Simulation summary

Within Boltzmann equation in r2SCAN+U, with Hf's mass set to 91.2, Hf$_{2}$CrO$_{6}$ [P$\bar{1}$, #2] (temperature: 300, mass of: Hf, mass: 91.2) (remark: without scattering by spins) is found to have an average lattice thermal conductivity at 300 K (BTE, r2SCAN+U) with the atomic mass of one element changed of 12.43 W/(m·K), a largest principal value of the r2SCAN+U BTE lattice thermal conductivity tensor at 300 K after mass substitution on one element of 14.65 W/(m·K), a minimum over directions of the lattice thermal conductivity κ$_{l}$ at 300 K from r2SCAN+U Boltzmann transport with mass substitution on one element of 9.70 W/(m·K), a κ$_{L}$,max/κ$_{L}$,min at 300 K with the mass of one element modified (r²SCAN+U, BTE) of 1.51, a r2SCAN+U BTE mean phonon thermal conductivity κ$_{ph}$ at 300 K with no isotope disorder and the mass of one element substituted of 12.46 W/(m·K) and an a-axis phonon thermal conductivity κ$_{ph}$ at T = 300 K (Boltzmann transport, r2SCAN with Hubbard U, one element's mass artificially changed) of 14.38 W/(m·K).